Within HISS, the (001) TiRh surface (Cmcm) (8.5 Å film) is found to have an electronic DOS in a window of about ±0.2 eV centered on the Fermi energy of 0.434 states/eV per atom. Within rVV10, CdZn2STeSe (Cm) (remark: doubtful: it includes the strain energy of another functional's geometry) is found to have a mixing energy relative to CdZn2STe2 and CdZn2SSe2 in the P3m1 structure of 5.590 meV per atom. Within r2SCAN+rVV10, a neutral oxygen vacancy in BaAu2O2 (I41/amd) (30-atom cell, from the pure elements) (remark: doubtful: it includes the strain energy of another functional's geometry) is found to have a ΔEf of 2.5 eV. Ru substituting for Si in SiN2 (Pa-3) (1 in 16) was studied in HSE06, where its calculated max. energy gap near EF equals 3.291 eV, its calculated energy separation between the highest filled and lowest empty states equals 1.746 eV, its total spin magnetic moment of the cell equals 2 μ_B and its highest spin moment of any atom equals 1.571 μ_B. Within rev-vdW-DF2, a neutral Mg vacancy in MgSn2O3 (Pmmn) (24-atom cell, from the pure elements) (remark: doubtful: it includes the strain energy of another functional's geometry) is found to have a ΔEf of 5.1 eV. The (110) surface of Rb2NbF2Br4 (C2/m) (5.9 Å film) was studied in r2SCAN (remark: doubtful: a missing or small moment may come from starting with too little spin, or none), where its electronic DOS in a window of about ±0.2 eV centered on the Fermi energy equals 0.582 states/eV per atom. Experimentally, ZnTe (cubic) has an ionisation energy of 5.76 eV (298 K, photoelectric threshold). Within mTASK, a 2D form of ZnTe (R-3m) (1 layer) is found to have an ionisation energy of 5.2 eV. the (110) Sr2InSn surface (Fm-3m) (5.6 Å film) was studied in PET-OMat-S (machine-learned potential), where its surface energy σ equals 0.4 J/m^2. Within HSE06, a (11-20) film of Ga4BP4Sb (about 8 Å thick (on the ordered crystal's own axes), with As for the outermost P) is found to have a calculated band gap of 1.0 eV. Cadmium replacing nickel in BiNiF6 (R-3) (1 in 4) was studied in HSEsol (remark: doubtful), where its total spin magnetic moment of the cell equals 2 μ_B. Within PET-OMat-S (machine-learned potential), neutral interstitial carbon in Ca2Ir3ZnGa4 (P-4m2) (30-atom cell, from the pure elements) (remark: doubtful) is found to have a ΔEf of 1.7 eV. Rhenium replacing manganese (site 1 of 2) in Ti4Mn3Rh (Pmmm) (1 in 12) was studied in r2SCAN+rVV10 (remark: doubtful), where its electronic DOS in a window of about ±0.4 eV centered on the Fermi energy equals 0.672 states/eV per atom, its spin polarization ratio near the Fermi energy equals -63.02 %, its total spin magnetic moment of the cell equals 6.019 μ_B and its highest spin moment of any atom equals 1.845 μ_B. BaBiBO4 (C2/m) was studied in PBEsol (remark: doubtful), where its hole effective mass (harmonic mean over directions) equals 2.498 m_e. Within PBEsol, TaCuGe (Pnma) is found to have a lowest ω_opt(Γ) (< 0 if imaginary) of 55.67 cm⁻¹. Within optB88-vdW, lead replacing tin (4-fold site) in SrMg2Sn2 (Cmme) (1 in 12) is found to have an electronic DOS in a window of about ±0.4 eV centered on the Fermi energy of 0.193 states/eV per atom. Within r2SCAN, Sc4P3Te (P63/mmc) is found to have an electronic DOS in a window of about ±0.4 eV centered on the Fermi energy of 0.269 states/eV per atom.